Calculations on the (010) surface of BaSi (Pnma) (10.2 Å film) with MVS yield an electron work function of 2.58 eV. With mTASK, we obtain for the (010) surface of TiRuSi (Pnma) (3.9 Å film) an electron work function of 3.72 eV. With DFT (PBEsol), we obtain for the (100) face of RhIrW2 (I4/mmm) (t_film = 3.9 Å) an electron work function of 4.62 eV. With r2SCAN meta-GGA, we obtain for a (110) film of NiAu2Zn (about 8 Å thick, with Pd for the outermost Au) an electron work function of 4.73 eV. Experimentally, Te (P3121) has a work function of 4.7 eV (polycrystal, preferred literature value). With r2SCAN+SOC, we obtain for the (001) face of tellurium (Pm-3m) (t_film = 16.2 Å) (remark: doubtful) an electron work function of 4.70 eV. Calculations on a (100) film of YRh2B2C (about 8 Å thick, with Ir for the outermost Rh) with r2SCAN meta-GGA yield an electron work function of 4.60 eV. With DFT-LDA, we obtain for the (001) face of Rh6IrFe2 (C2/m) (t_film = 19.3 Å) an electron work function of 5.19 eV. With TM, we obtain for the (100) face of Ta2Zr3C5 (C2/m) (t_film = 14.0 Å) an electron work function of 4.59 eV. Calculations on the (101) surface of Ba2Zn (I4/mcm) (11.0 Å film) with DFT (PBEsol) yield an electron work function of 2.48 eV. Calculations on the (100) face of CrMn2CGe (I4/mcm) (t_film = 5.2 Å) with DFT (PBEsol) (remark: doubtful) yield an electron work function of 4.05 eV. Calculations on the (100) face of IrCuLaGe2 (I-4m2) (t_film = 4.2 Å) with BEEF-vdW yield an electron work function of 3.97 eV. Calculations on a thin film exposing the (001) face of cesium tetrahydroborate (~14 Å thick, indexed on the ordered crystal's axes, outermost H replaced by Br) with HISS (remark: doubtful: this k-mesh is coarse for a metal) yield an electron work function of 2.61 eV. Calculations on the (001) face of AuRh2Mg8 (C2/m) (t_film = 18.5 Å) with HSE06 hybrid DFT yield an electron work function of 3.56 eV. With r2SCAN meta-GGA, we obtain for the (10-10) face of Au5Y3 (P-62m) (t_film = 12.6 Å) an electron work function of 3.46 eV. With DFT-LDA, we obtain for the (001) face of AlCu2Co2 (I4/mmm) (t_film = 14.2 Å) an electron work function of 4.89 eV. Calculations on the (110) face of Ru3Ta2La (P4/mmm) (t_film = 4.4 Å) with r2SCAN+SOC yield an electron work function of 3.76 eV. With HSE06 hybrid DFT, we obtain for the (110) face of ZrHf2Mg (P4mm) (t_film = 6.6 Å) an electron work function of 3.67 eV. With r2SCAN+SOC, we obtain for the (11-20) face of Sn2Rh4YCa (P-6m2) (t_film = 8.9 Å) an electron work function of 3.94 eV. Calculations on the (100) face of Al2ZnCu2 (Pmmn) (t_film = 8.1 Å) with optB86b-vdW yield an electron work function of 4.69 eV. Calculations on the (100) face of Cu2Ni3Co (Pmn2_1) (t_film = 4.9 Å) with HSE06 hybrid DFT (remark: doubtful) yield an electron work function of 4.25 eV. With HSE06 hybrid DFT, we obtain for the (110) face of PdFeNb2 (P4/mmm) (t_film = 4.0 Å) an electron work function of 4.36 eV. Calculations on the (100) face of W2B3 (Imm2) (t_film = 6.1 Å) with N12 yield an electron work function of 4.85 eV. With rev-vdW-DF2, we obtain for a two-dimensional crystal of Zr2Hf2S5Te3 (Pm) (3L) (remark: doubtful) an electron work function of 5.20 eV. Calculations on the (100) face of MgCaBa6 (I4/mmm) (t_film = 15.9 Å) with DFT (PBEsol) yield an electron work function of 2.50 eV.